Calculated properties

Compound  Space group  Method  Remark  ω_max(Γ) [cm^-1]
ZrScInAl  I4/mmm  HSE06  without LO-TO splitting  301